Relaxed structures from a DFT study of SiH3Cl adsorbed on Si-terminated C54-TiSi2(111) precovered with 10.3 Cl per nm²

They can include metastable forms and reference structures, such as a clean host or a free molecule. Learned potentials proposed many of the starting structures, and made any amorphous part.

A slab (Cl15H3Si49Ti24), relaxed in rev-vdW-DF2 with the first 30 atoms held:
91
Lattice="11.8869 0 0 -3.2621 11.4608 0 0 0 27.5" pbc="T T F"
Si 0.07 2.651 6
Si 6.014 2.651 6
Si 2.945 6.471 6
Si 8.889 6.471 6
Si -0.123 10.292 6
Si 5.82 10.292 6
Si 3.042 1.896 6.934
Si 8.986 1.896 6.934
Si -0.026 5.716 6.934
Si 5.917 5.716 6.934
Si 2.849 9.536 6.934
Si 8.792 9.536 6.934
Ti 5.072 0.384 7.256
Ti 11.016 0.384 7.256
Ti 2.004 4.204 7.256
Ti 7.947 4.204 7.256
Ti -1.065 8.024 7.256
Ti 4.879 8.024 7.256
Ti -0.968 3.448 8.19
Ti 4.975 3.448 8.19
Ti 1.907 7.269 8.19
Ti 7.85 7.269 8.19
Ti -1.162 11.089 8.19
Ti 4.782 11.089 8.19
Si 1.062 1.936 8.512
Si 7.005 1.936 8.512
Si 3.937 5.757 8.512
Si 9.88 5.757 8.512
Si 0.868 9.577 8.512
Si 6.812 9.577 8.512
Si 3.963 1.232 9.41
Si 9.959 1.235 9.41
Si 0.938 5.028 9.41
Si -2.14 8.825 9.437
Si 3.747 8.868 9.409
Si 6.837 5.04 9.492
Si 2.655 11.169 9.644
Si 2.897 3.453 9.718
Si 8.834 3.476 9.674
Si -0.153 7.239 9.708
Si 5.752 7.34 9.696
Si 8.637 11.124 9.718
Si 5.887 2.728 10.538
Si -0.196 10.292 10.496
Si 5.858 10.408 10.549
Si 2.859 6.496 10.608
Si 0.048 2.668 10.757
Si 8.864 6.52 10.768
Ti 7.955 1.218 11.047
Ti -1.082 4.947 10.992
Ti 7.766 8.817 11.007
Ti 2.026 1.077 11.107
Ti 1.814 8.774 11.123
Ti 4.828 4.982 11.4
Si 3.771 10.36 11.75
Ti 7.782 4.12 11.91
Ti 1.878 4.247 11.917
Ti -1.13 8.045 11.924
Ti 4.779 8.077 11.947
Ti 5.072 0.438 11.995
Si 6.794 6.549 12.01
Ti 10.883 0.356 12.071
Si 3.903 2.647 12.07
Si 9.928 2.76 12.078
Si 0.805 6.48 12.154
Si -2.228 10.297 12.171
Si 0.16 10.108 12.852
Si 5.65 10.531 13.131
Cl 6.951 1.792 13.192
Si 3.366 5.9 13.338
Si -1.177 5.684 13.356
Si 2.041 1.514 13.525
Cl 2.834 8.185 13.481
Si 5.632 4.117 13.622
Cl 10.543 1.952 14.035
Cl 9.59 7.473 14.045
Cl 6.289 7.587 13.981
Cl 8.487 10.451 14.109
Cl 1.587 3.498 14.257
Cl 1.679 11.036 14.33
Cl 7.703 4.6 14.426
Cl 5.186 10.682 15.184
Cl 5.024 3.123 15.347
Cl -0.792 5.116 15.336
Cl 2.215 0.714 15.443
H 0.616 8.069 15.405
Cl 3.411 5.961 15.451
Si 0.514 8.201 16.884
H -0.8 8.801 17.245
H 0.707 6.888 17.549
Cl 2.018 9.474 17.518
